At the r2SCAN+rVV10 level, Hf1 S1 Se1 [P3m1] shows a net moment of 0.00 μB per atom.
At the r2SCAN+U level, BaCo3(P2O7)2 [P21/c] shows a net moment of 0.00 μB per atom.
According to r2SCAN, K2ZnSi2O6 [C2221] has a net moment of 0.00 μB per atom.
According to r2SCAN, Cd2SeS [I-42d] has a net moment of 0.00 μB per atom.
At the PBEsol level, Sc4NiGe8 [Pmm2] shows a net moment of 0.00 μB per atom.
At the r2SCAN+rVV10 level, zircon scandium vanadate shows a net moment of 0.00 μB per atom.
According to r2SCAN+rVV10, Hg1 Mg3 O4 [Pm-3m] has a net moment of 0.00 μB per atom.
At the r2SCAN+U level, Cr1 F1 O4 Y1 [C2/m] shows a net moment of 0.00 μB per atom.
According to r2SCAN+rVV10, Cl1 S1 Sr1 [Cmce] has a net moment of 0.00 μB per atom.
At the r2SCAN level, CeCu2In [Fm-3m] (remark: the magnetic order is undecided) shows a net moment of 0.22 μB per atom.
At the HSE06+D3 level, In1 Li1 S4 Zn2 [I-42m] shows a net moment of 0.00 μB per atom.
At the r2SCAN level, As2 Si2 Zr5 [Cmce] shows a net moment of 0.00 μB per atom.